Simulation summary

(010)-oriented SrCa4O5 surface in C2/m, 6.8 Å thick by DFT (r2SCAN) → IP 3.67 eV
BaNiGe in Pnma by vdW-DF2 → theoretical bandgap energy 0.00 eV
MgRh2PdB in P2/m, Li at the Pd position, site fraction 1/6 by hybrid DFT (HSE06) → D(E) averaged from about 0.4 eV below to about 0.4 eV above E_F 0.523 states/eV per atom
Co2PtNi4 in Imm2, (010) surface, 7.0 Å film by DFT (r2SCAN) → net spin moment 1.03 Bohr magnetons per atom